r2SCAN run on trigonal WN2H (P3m1, trigonal) finished: polarization-dependent reflectance difference (633 nm) = 3 points
r2SCAN run on tetragonal LaCa4O5 (I4/m, tetragonal) finished: polarization-dependent reflectance difference (633 nm) = 1 points, imaginary part of the interband dielectric function averaged over 800–2500 nm = 0.6, volume-normalized absorption cross-section of a small spherical particle in water, averaged over λ = 700–1350 nm = 43.3 μm² per μm³, volume-normalized absorption cross-section of a small spherical particle in water, averaged over λ = 400–700 nm = 3.9 μm² per μm³
r2SCAN run on Na2LiAu2Sn2 (P-4m2) finished: polarization-dependent reflectance difference (633 nm) = 1 points
r²SCAN+D4 run on triclinic Sc2Hg9Ge4F24 (P-1, triclinic), wavelength: 633, thickness: 10 finished: polarization-dependent reflectance difference (633 nm) = 68 points
r2SCAN run on orthorhombic lanthanum manganite finished: polarization-dependent reflectance difference (633 nm) = 1 points, imaginary part of the interband dielectric function averaged over 800–2500 nm = 4.1, volume-normalized absorption cross-section of a small spherical particle in water, averaged over λ = 700–1350 nm = 21.9 μm² per μm³, volume-normalized absorption cross-section of a small spherical particle in water, averaged over λ = 400–700 nm = 6.2 μm² per μm³
r2SCAN run on tetragonal YCaTe2 (P4/mmm, tetragonal) finished: polarization-dependent reflectance difference (633 nm) = 2 points, imaginary part of the interband dielectric function averaged over 800–2500 nm = 1.0, volume-normalized absorption cross-section of a small spherical particle in water, averaged over λ = 700–1350 nm = 28.9 μm² per μm³, volume-normalized absorption cross-section of a small spherical particle in water, averaged over λ = 400–700 nm = 4.6 μm² per μm³
r2SCAN run on trigonal ZnCuS2 (P3m1, trigonal) finished: polarization-dependent reflectance difference (633 nm) = 13 points, imaginary part of the interband dielectric function averaged over 800–2500 nm = 11.6, volume-normalized absorption cross-section of a small spherical particle in water, averaged over λ = 700–1350 nm = 35.3 μm² per μm³, volume-normalized absorption cross-section of a small spherical particle in water, averaged over λ = 400–700 nm = 8.2 μm² per μm³
r²SCAN+rVV10 run on orthorhombic YSr2O3 (Immm, orthorhombic) finished: polarization-dependent reflectance difference (633 nm) = 24 points, imaginary part of the interband dielectric function averaged over 800–2500 nm = 2.6, volume-normalized absorption cross-section of a small spherical particle in water, averaged over λ = 700–1350 nm = 41.9 μm² per μm³, volume-normalized absorption cross-section of a small spherical particle in water, averaged over λ = 400–700 nm = 25.6 μm² per μm³
r2SCAN run on orthorhombic Sc2YO4 (Cmcm, orthorhombic) finished: polarization-dependent reflectance difference (633 nm) = 43 points, imaginary part of the interband dielectric function averaged over 800–2500 nm = 8.1, volume-normalized absorption cross-section of a small spherical particle in water, averaged over λ = 700–1350 nm = 22.0 μm² per μm³, volume-normalized absorption cross-section of a small spherical particle in water, averaged over λ = 400–700 nm = 17.0 μm² per μm³
r2SCAN run on cubic AlZn3Se4 (P-43m, cubic) finished: polarization-dependent reflectance difference (633 nm) = 0 points, imaginary part of the interband dielectric function averaged over 800–2500 nm = 1.8, volume-normalized absorption cross-section of a small spherical particle in water, averaged over λ = 700–1350 nm = 26.7 μm² per μm³, volume-normalized absorption cross-section of a small spherical particle in water, averaged over λ = 400–700 nm = 3.0 μm² per μm³
r²SCAN+rVV10 run on orthorhombic Ag3Ba2KTe6 (Immm, orthorhombic) finished: polarization-dependent reflectance difference (633 nm) = 5 points, redness minus yellowness (a* − b*) = 23
r2SCAN run on In3O4 (Fd-3m) finished: polarization-dependent reflectance difference (633 nm) = 0 points, redness minus yellowness (a* − b*) = 5.0
r²SCAN+rVV10 run on monoclinic Hf3SrS6 (C2/m, monoclinic) finished: polarization-dependent reflectance difference (633 nm) = 15 points, imaginary part of the interband dielectric function averaged over 800–2500 nm = 0.1, volume-normalized absorption cross-section of a small spherical particle in water, averaged over λ = 700–1350 nm = 21.6 μm² per μm³, volume-normalized absorption cross-section of a small spherical particle in water, averaged over λ = 400–700 nm = 3.3 μm² per μm³
r²SCAN+rVV10 run on hexagonal Sc2OS (P63/mmc, hexagonal) finished: polarization-dependent reflectance difference (633 nm) = 9 points
PBEsol run on orthorhombic Al6Au2Pt (Immm, orthorhombic), wavelength: 633, thickness: 10 finished: polarization-dependent reflectance difference (633 nm) = 0 points
r2SCAN run on rhombohedral ZnCu3S8 (R-3, rhombohedral) finished: polarization-dependent reflectance difference (633 nm) = 3 points, imaginary part of the interband dielectric function averaged over 800–2500 nm = 9.7, volume-normalized absorption cross-section of a small spherical particle in water, averaged over λ = 700–1350 nm = 24.2 μm² per μm³, volume-normalized absorption cross-section of a small spherical particle in water, averaged over λ = 400–700 nm = 7.6 μm² per μm³